DFT results

| Formula | Space group | Theory | Result |
|---|---|---|---|
| cubic Pu₃Br₃Cl₄ | I4̄3d, cubic | r2SCAN+U | formation energy -2.25 eV per atom |
| La2In3 | Fdd2 | r2SCAN | permittivity at 633 nm (ε1) -1.8; permittivity at 633 nm (ε2) 19 |
| tetragonal CsIF₈ | P4/nmm, tetragonal | r2SCAN | quadrupole coupling size (I) 52.2 MHz; highest NQR line (I) 15.7 MHz |
| Ca2Au2GaAl3 | Cm | r2SCAN | electrons per atom (filled shells, Al 3p) 2.6; band centre from the Fermi level (filled shells, Al 3p) -2.98 eV |
| monoclinic Mn₅Cr₃O₁₆ | Cm, monoclinic | r2SCAN+U | volume 10.2 Å³ per atom |
| monoclinic Sc₈Cu₂In | C2/m, monoclinic | r2SCAN | magnetisation 0.054 T; spin polarisation at Fermi level 4 % |
| trigonal NbWMn₄ | P3̄m1, trigonal | r2SCAN | formation energy 0.03 eV per atom |
| monoclinic Cu₆ZnGa₂ | C2/m, monoclinic | r2SCAN | states at the Fermi level 0.25 per eV per atom |